Calculated properties

Crystal  Symmetry  Method  Average Mo-site bond length (3 nearest neighbors) [Å]
MoVC  P21/m  DFT (r2SCAN)  2.111